Computed values

MgZn5S5Se [P3m1, no. 156], neutral antisite Se on the S sublattice (site 5 of 5), 48-atom cell by hybrid DFT (HSE06) → calculated largest gap near EF 2.720 eV, calculated highest occupied to lowest unoccupied eigenvalue gap 2.720 eV
Pd8Cu(110) surface [I4/mmm, no. 139], 11.5 Å film by DFT (PBEsol) → average DOS within approximately ±0.2 eV of the Fermi level 1.651 states/eV per atom
Ta3Sn [Pm-3n], V substituting for Ta, 1 in 24 by DFT (r2SCAN) → unit-cell edge length a 5.280 Å, doped-site bond distance d_avg, averaged over the 14 nearest neighbours 3.054 Å, volume change per atom -0.702 %
Cu3N [Pm-3m, no. 221], Na-on-Cu substitution, 1 in 24 by DFT (r2SCAN) → doped-site bond distance d_avg, averaged over the 2 nearest neighbours 2.108 Å, volume change per atom 2.126 %
Mg5Zn4Al4(101) surface [I4/m, no. 87], 7.6 Å film by DFT (LDA) (remark: doubtful) → average DOS within approximately ±0.2 eV of the Fermi level 0.413 states/eV per atom
Ti2VCN2 [I4mm, no. 107] by r²SCAN+rVV10 → average DOS within approximately ±0.4 eV of the Fermi level 0.472 states/eV per atom
fcc Ir [Fm-3m], Zr substituting for Ir, 1 in 27 by DFT (r2SCAN) → unit-cell edge length a 3.861 Å, doped-site bond distance d_avg, averaged over the 12 nearest neighbours 2.730 Å, volume change per atom 1.349 %
Sn3Br2I4 [P-3m1] by hybrid DFT (HSE06) → calculated largest gap near EF 2.265 eV, calculated highest occupied to lowest unoccupied eigenvalue gap 2.265 eV
Bi [P63/mmc], (10-10) surface, 9.3 Å film by GAM → WF 3.86 eV [experiment: Bi (A7, R-3m): work function 4.36 eV (photoelectric)]
CaMg2Al2N4 [Cm, no. 8] by DFT (PBEsol) → modulus of rigidity (Hill average) 78.11 GPa, Young's modulus (Voigt–Reuss–Hill average) 196.1 GPa, Poisson's ratio (Voigt–Reuss–Hill average) 0.255
NbTe2, ultrathin sheet by DFT (PBEsol) → WF 5.06 eV
InCr3VTe8 [R3m, no. 160], neutral Te monovacancy (next to 2 Cr, 1 In and 1 V), 26-atom cell by r²SCAN+rVV10 → average DOS within approximately ±0.4 eV of the Fermi level 0.356 states/eV per atom, spin polarisation near the Fermi level 54.03 %, net spin magnetic moment per cell 20.16 μ_B, largest local spin magnetic moment μ_spin 3.365 μ_B
Ba3Au4 [R-3], neutral Au vacancy (site 2 of 3), 28-atom cell, Au-rich by hybrid DFT (HSE06) (remark: doubtful: it includes the strain energy of another functional's geometry) → defect formation enthalpy ΔHf 0.70 eV
CaY2Au2AgIn3 [Imm2, no. 44] by hybrid DFT (HSE06) → E_form -0.71 eV per atom
HfZrCS [R3m, no. 160], neutral S self-interstitial, 28-atom cell by MS1 → average DOS within approximately ±0.4 eV of the Fermi level 0.199 states/eV per atom
MnFe4 [R-3m, no. 166], Cu-on-Mn substitution, 1 in 7 by DFT (PBEsol) → unit-cell edge length a 3.934 Å, lattice parameter c 12.06 Å, doped-site bond distance d_avg, averaged over the 8 nearest neighbours 2.448 Å, volume change per atom 0.177 %
Ru2BC3 [Fmm2] by DFT (PBEsol) → vt (polycrystal) 4.049 km s⁻¹, θD from the mean sound velocity 655.4 K
U2Fe2Sn [P4/mbm], (100) surface, 3.6 Å film by SOGGA (remark: doubtful) → average DOS within approximately ±0.2 eV of the Fermi level 2.204 states/eV per atom, spin polarisation near the Fermi level 61.45 %, largest local spin magnetic moment μ_spin 1.940 μ_B
TaNb3O8 [Immm] by DFT (PBEsol) → average DOS within approximately ±0.4 eV of the Fermi level 0.457 states/eV per atom, modulus of rigidity (Hill average) 99.74 GPa, Young's modulus (Voigt–Reuss–Hill average) 265.1 GPa, Poisson's ratio (Voigt–Reuss–Hill average) 0.329, speed of sound (longitudinal, polycrystalline) 7.489 km s⁻¹, vt (polycrystal) 3.782 km s⁻¹
Fe5Al4Si(110) surface [P4/mmm, no. 123], 8.0 Å film by DFT (r2SCAN) (remark: doubtful) → WF 4.54 eV
YbH2O2Cl [P21/m], S substituting for Cl, 1 in 4 by DFT (PBEsol) (remark: doubtful: the cell may not be fully relaxed) → average DOS within approximately ±0.4 eV of the Fermi level 2.615 states/eV per atom
Sc2RhGeSi(010) surface [C2/m, no. 12], 8.0 Å film by DFT (PBEsol) → specific surface energy 2.07 J/m2
Zr3TiWSi3 [P-6c2, no. 188], Hf-on-Ti substitution, 1 in 4 by DFT (PBEsol) → energy of substitution 0.34 eV
NaLiO2 [Cmmm, no. 65] by DFT (PBEsol) → cell volume per atom 12.5 Å^3/atom